Computed values

GFN1-xTB (tight binding) predicts that ordered InP0.5As0.5 [P-4m2] (+0.75% uniaxial strain along [001]) has a lowest optical phonon at the zone centre (negative if imaginary) of 34.07 cm⁻¹.

PBE gives Hf2ZrSnS8 [I-42m] a lowest optical phonon at the zone centre (negative if imaginary) of 53.85 cm⁻¹.

PET-OMat-S (machine-learned potential) predicts that ScBi2FeO6 [R3] (+1.5% biaxial strain in the (0001) plane) (remark: not the ground state) has a lowest optical phonon at the zone centre (negative if imaginary) of 74.69 cm⁻¹.

PBE predicts that a freestanding sheet of PtS2 has a lowest optical phonon at the zone centre (negative if imaginary) of 283.0 cm⁻¹.

LDA predicts that Au4InBi [R3] (+1.5% uniaxial strain along [0001]) has a lowest optical phonon at the zone centre (negative if imaginary) of -27.48 cm⁻¹.

PBEsol predicts that AuZn2 [I4/mmm] (+1.5% uniaxial strain along [110]) has a lowest optical phonon at the zone centre (negative if imaginary) of 105.5 cm⁻¹.

LDA gives PbCdSeTe [R3m] a lowest optical phonon at the zone centre (negative if imaginary) of 59.66 cm⁻¹.

PW91 predicts that Tl2Te5 [I4/m] has a lowest optical phonon at the zone centre (negative if imaginary) of 23.37 cm⁻¹.